First-principles data

With r²SCAN, we obtain for Cs2AlH2(BH4) (space group Cmcm) (no spin) a volume of 20 Å³/atom.
With HSEsol, we obtain for BaCu2ThTe4 (space group C2/m) a volume of 33 Å³/atom.
Calculations on FrAlHBr<sub>3</sub> (space group Pnma) with r²SCAN+rVV10 yield a volume of 34 Å³/atom.
With r²SCAN+rVV10, we obtain for MgH<sub>4</sub>TeO<sub>6</sub> (space group P1) a volume of 8 Å³/atom.
With r²SCAN, we obtain for SrCa<sub>3</sub>Mg<sub>2</sub>P<sub>4</sub> (space group P2<sub>1</sub>) a volume of 24 Å³/atom.
With GGA-PBE, we obtain for CeRh (space group Pm-3m) a volume of 21 Å³/atom.
With r²SCAN, we obtain for Ba<sub>4</sub>Cu<sub>3</sub>ReO<sub>12</sub> (space group R-3m) a volume of 13 Å³/atom.
Calculations on BaPbTi<sub>2</sub>O<sub>6</sub> (space group Pmm2) with r²SCAN yield a volume of 13 Å³/atom.
With r²SCAN, we obtain for Mn<sub>3</sub>F<sub>8</sub> (space group P-1) a volume of 13 Å³/atom.
Calculations on Mg2Rh2Zn3Pb (space group P63/mmc) with r²SCAN yield a volume of 16 Å³/atom.
With r²SCAN, we obtain for TiVSn (space group I4mm) a volume of 17 Å³/atom.
With r²SCAN, we obtain for LaPdZn<sub>4</sub>Si<sub>2</sub> (space group P4/mmm) a volume of 18 Å³/atom.
With r²SCAN, we obtain for NaAlSi<sub>2</sub>N<sub>4</sub> (space group P2<sub>1</sub>) a volume of 11 Å³/atom.
Calculations on arsenic trichloride (AsCl<sub>3</sub>) (space group P2<sub>1</sub>2<sub>1</sub>2<sub>1</sub>) with r²SCAN+rVV10 yield a volume of 27 Å³/atom.
With r²SCAN, we obtain for BaCaIrH<sub>5</sub> (space group P4/nmm) a volume of 14 Å³/atom.
With r²SCAN, we obtain for lithium strontium vanadate (LiSrVO<sub>4</sub>) (space group C2/m) a volume of 13 Å³/atom.